With r2SCAN meta-GGA, we obtain for an O vacancy with added H near the interface of amorphous Al₂O₃ on ZnO(112̄0) (0.5 Å into the ZnO from interface 1) (remark: one site in one model; not checked against measurements) a binding energy (positive if bound) relative to interstitial H 5.5 Å into the ZnO, Fermi level at the CBM of ZnO of 1.53 eV.